With r2SCAN+rVV10, we obtain for tellurium monoxide [P2$_1$] a heat of formation of -0.80 eV/atom.
With r2SCAN, we obtain for HfPdGe [F-43m] a D$_{calc}$ of 10.46 g cm⁻³ and a cohesive energy of the solid of 5.56 eV/atom.
Calculations on ZnGeSb2 [R3m] with r2SCAN+rVV10 yield a net spin moment of 0.00 Bohr magnetons per atom.
Calculations on CdGaAsPo [P3m1] with r2SCAN yield a modulus of elasticity in shear of 18.5 GPa and a Young's modulus of elasticity of 48.8 GPa.